We ran scalar-relativistic r2SCAN on an isolated neutral Sn–Tl atom pair (lowest-energy spin-unrestricted solution found) and found that its number of unpaired electrons (nα − nβ) at r = 0.4 Å is 1, its number of unpaired electrons (nα − nβ) at r = 0.45 Å is 1, its number of unpaired electrons (nα − nβ) at r = 0.5 Å is 1, its number of unpaired electrons (nα − nβ) at r = 0.7 Å is 1, its number of unpaired electrons (nα − nβ) at r = 0.8 Å is 1 and its number of unpaired electrons (nα − nβ) at r = 0.9 Å is 1.
When a Ti atom (bonded to 4 Cl, and to Co and 2 Si of the surface) of intact adsorbed TiCl4 on clean Si-Co-Si trilayer-terminated CoSi2(111) (adsorbed at an areal density of 0.91/nm²) is calculated with r2SCAN ΔSCF on r2SCAN+rVV10 geometries (remark: not checked against measurements; at best metastable, as a reacted form is lower; less sure for a transition metal in a compound), the ΔEB(Ti 2p3/2) relative to Ti bound to 4 Cl in TiCl4(g), with the adsorbate-free work function φ added to the Fermi-referenced EB is -4.34 eV, the Ti 2p3/2 BE shift due to initial-state effects, relative to Ti with bonds to 4 Cl in TiCl4 vapor, with the adsorbate-free surface's WF added is -0.71 eV and the core-hole screening part of ΔEB(Ti 2p3/2) relative to Ti coordinated by 4 Cl in TiCl4(g), with the adsorbate-free work function Φ added is -3.63 eV.
When the H_i-F_O complex in α-quartz silicon dioxide (charge 0, atom: O with 2 Si at 1.59 to 1.60 Å, 2.4 Å from the defect) is calculated with HSE06 ΔSCF on r2SCAN geometries (remark: such values missed their lab check), the ΔEB(O 1s) relative to the perfect crystal is -0.23 eV.
We ran HSE06 hybrid DFT on an adatom of Ge on free-standing monolayer 2H-WSe2 (remark: such values missed their lab check) and found that its transition level ε(0/1-) measured from the VBM is 2.37 eV, its transition level ε(0/1-) measured down from the CBM is -0.29 eV and its (0/-1) transition level referenced to vacuum is -3.10 eV.